Simulation summary

We ran RPBE//rev-vdW-DF2 on the loss of one H atom from adsorbed W(CH₃)₆ to the W(110) surface, leaving W(CH₂)(CH₃)₅* and H* (remark: a reactant or product has no intact minimum; the reactant is unbound in this method, so this means little) and found that its activation energy from the adsorbed reactant is 0.58 eV.
We ran rev-vdW-DF2 on the reaction TiBr* → Ti* + Br* on Si-terminated C54-TiSi2(111) precovered with 8.8 Si per nm² (1.36 nm² cell) (remark: this method missed its lab check on clean surfaces' barriers) and found that its activation energy from the adsorbed reactant is 1.00 eV, its E_a of the reverse step, with the products adsorbed apart as the reference is 0.18 eV and its difference in gas-referenced transition-state energy between the covered and clean surfaces (covered − clean) is -0.07 eV.
When the reaction Al(iPr-amd)Cl2* → Al(iPr-amd)Cl* + Cl* on Al-terminated θ-CuAl2(001) (iPr-amd: N,N'-diisopropylacetamidinate) is calculated with r²SCAN+rVV10//rev-vdW-DF2 (remark: the same calculation in rev-vdW-DF2 missed its lab check), the activation energy from the adsorbed reactant is 0.40 eV and the apparent activation barrier, referenced to the gas-phase reactant is -1.08 eV.
We ran optB88-vdW//rev-vdW-DF2 on the reaction Ir(cyclo[C(CH2)CHCHCHCH])(chd)* → Ir(chd)* + cyclo[C(CH2)CHCHCHCH]* on Ir(111) (chd: 1,3-cyclohexadiene) (remark: the same calculation in rev-vdW-DF2 missed its lab check) and found that its activation energy from the adsorbed reactant is 0.33 eV.
When the reaction Mo((CH3)3CN)(N(CH3)2)2* → Mo(N(CH3)2)2* + (CH3)3CN* on Mo/N-terminated β-Mo2N(001) is calculated with r²SCAN+rVV10//rev-vdW-DF2 (remark: the same calculation in rev-vdW-DF2 missed its lab check; the program warned about an electronic state; the barrier may be too low, as DFT didn't follow the whole path), the activation energy from the adsorbed reactant is 1.18 eV.
We ran rev-vdW-DF2 on CH₃C(O)CHC(CH₂)O* decomposition to CH₃C(CH)O* + CH₂CO* on an Si-terminated MnP-type RhSi(011) slab with axes labelled so that b < a < c (remark: this method missed its lab check) and found that its activation energy from the adsorbed reactant is 1.24 eV.
We ran optB88-vdW//rev-vdW-DF2 on the reaction Rh(EtCp)(chd)* → Rh(cyclo[C(CHCH3)CHCHCHCH])(chd)* + H* on Rh(111) (chd: 1,3-cyclohexadiene) (remark: the same calculation in rev-vdW-DF2 missed its lab check) and found that its activation energy from the adsorbed reactant is 0.45 eV and its apparent activation barrier, referenced to the gas-phase reactant is -1.07 eV.
We ran RPBE//rev-vdW-DF2 on splitting of chemisorbed SiClI₂ into adsorbed SiI₂ and a chlorine adatom on Si-terminated MoSi₂(112) with the tetragonal structure (remark: the saddle is mainly another motion than the bond's breaking) and found that its activation energy from the adsorbed reactant is 0.25 eV.
When the reaction NO* → N* + O* on Mo(111) is calculated with rev-vdW-DF2 (remark: this method missed its lab check), the activation energy from the adsorbed reactant is 0.11 eV.
When the surface reaction HfCl₂_ads → HfCl_ads + Cl_ads on HfN(100), Hf/N termination is calculated with r²SCAN+rVV10//rev-vdW-DF2 (remark: the same calculation in rev-vdW-DF2 missed its lab check), the activation energy from the adsorbed reactant is 1.34 eV.
When CH₃C(CH₂)CHC(CH₂)(CH₃)O* → CH₃C(CH)CH₂* + CH₃C(CH₂)O* on Ru(101̄5) is calculated with optB88-vdW//rev-vdW-DF2 (remark: the same calculation in rev-vdW-DF2 missed its lab check), the activation energy from the adsorbed reactant is 0.75 eV.
We ran r²SCAN+rVV10//rev-vdW-DF2 on the reaction AlCpCl* → AlCl* + (Cp)* on Al/Ir-terminated IrAl(110) (remark: the same calculation in rev-vdW-DF2 missed its lab check) and found that its activation energy from the adsorbed reactant is 0.56 eV.
We ran rev-vdW-DF2 on the formation of cyclo[CCHCHCHCH]* and H* from a chemisorbed Cp ligand on Ni(111) (remark: this method missed its lab check) and found that its activation energy from the adsorbed reactant is 1.19 eV.
We ran RPBE//rev-vdW-DF2 on Rh(PF₃)₄(ads) → Rh(PF₃)₃(ads) + PF₃(ads) on mixed-terminated (Al/Rh) RhAl(110) (remark: the saddle has no imaginary mode on a rigid slab; the top lies below the separated reactants or products) and found that its activation energy from the adsorbed reactant is -0.09 eV.
We ran RPBE//rev-vdW-DF2 on the surface reaction ScHBr₂_ads → ScBr₂_ads + H_ads on Al₃Sc(111), Al/Sc termination and found that its activation energy from the adsorbed reactant is 0.14 eV.
We ran optB88-vdW//rev-vdW-DF2 on the loss of one H atom from adsorbed CCHCH₂O to the Co(0001) surface, leaving CCHCHO* and H* (remark: the same calculation in rev-vdW-DF2 missed its lab check) and found that its activation energy from the adsorbed reactant is 0.84 eV.